Computed values

HfCoIn₅ (P4/mmm) by PBEsol → c33 148.4 GPa, c44 33.05 GPa, Poisson's ratio (Voigt–Reuss–Hill average) 0.318, polycrystalline longitudinal sound velocity 3.893 km s⁻¹, shear sound speed (polycrystalline) 2.012 km s⁻¹, θD from elastic constants 245.8 K